Compound; Symmetry; System; Method; Theoretical band-gap energy [eV]
ordered Mo0.75W0.25S2; Imm2, orthorhombic; (010)-plane biaxial strain: +2%; optB88-vdW; 0.56